DFT results

| Formula | Space group | Case | Method | MLIP adsorption energy of H2O at the MLIP-relaxed geometry, without DFT relaxation [eV] | MLIP adsorption energy of NH3 at the MLIP-relaxed geometry, without DFT relaxation [eV] | ΔΔE_ads(H2O − NH3) (relaxed and evaluated with the same ML potential, not DFT-relaxed) [eV] |
|---|---|---|---|---|---|---|
| scandium cobalt silicide (Sc3Co2Si3) | Cmcm | (010) slab, slab: large | learned potential, on a structure that it relaxed and DFT didn't | -0.96 | -1.17 | 0.21 |
| MnHgTe3O12 | P2/c | (001) slab | learned potential, on a structure that it relaxed and DFT didn't | -1.14 | -1.86 | 0.72 |
| tungsten boride (WB2) | R-3m | (01-111) slab, slab: large | learned potential, on a structure that it relaxed and DFT didn't | -0.87 | -1.52 | 0.65 |
| spinel ZnGa2O4 | Fd-3m | (100) surface, slab: large | learned potential, on a structure that it relaxed and DFT didn't | -1.55 | -1.67 | 0.12 |